First-principles data

DFT (PBEsol) predicts that the MgSn2Br6(10-10) surface (space group P-31m, no. 162) (18.5 Å thick film) has a CBM depth below vacuum of 4.01 eV.
HSE06@PBE predicts that the CuPt-ordered Ga0.5Al0.5As(11-20) surface (6.0 Å thick film) has a CBM depth below vacuum of 4.73 eV.
DFT (PBE) predicts that the (100) surface of MgHg2Te3 (space group I-4m2) (6.9 Å film) has a CBM depth below vacuum of 4.02 eV.
HSE06 hybrid DFT predicts that a 2D sheet of ordered WTe1.5S0.5 (remark: doubtful) has a CBM depth below vacuum of 3.21 eV.